Simulation summary

Formula  System  Method  Smallest-magnitude principal component of the carbon-13 HFC tensor [MHz]  ¹³C hyperfine tensor eigenvalue with the second-largest absolute value [MHz]  Largest-magnitude principal component of the carbon-13 HFC tensor [MHz]  Core spin-polarisation contribution to the ¹³C Fermi contact term [MHz]
cubic diamond (carbon)  substitutional silver, charge +1, spin 1, about C3v symmetry, nucleus: C with 4 C at 1.53 to 1.55 Å, 2.29 Å from the atom with the most spin, mean of 3 alike  HSE06  10.5  10.6  16.1  -1.61